Task: estimate the r²SCAN result for Ba2As2O5 (P21/c).
Answer: hole effective mass along b 2.9 m0, hole eff. mass (3° from ab-plane normal) 4.2 m0 and effective hole mass along a direction 3° from the a axis 33 m0